First-principles data

[DFT (PBEsol)] LaU3As4 (Pm-3m): E_mix (ref. UAs and LaAs, both Fm-3m) = 54.58 meV per atom, Poisson's ratio (Voigt–Reuss–Hill average) = 0.316